Calculated properties

Calculations on the Sc-Hf-Ti-Ir compound Sc2HfTiIr3 in Cm, #8 with PET-MAD-S 1.6 (machine-learned potential) yield a mixing enthalpy with respect to R-3m Sc2Hf2Ir3 and R-3m Sc2Ti2Ir3 of 12.65 meV/atom.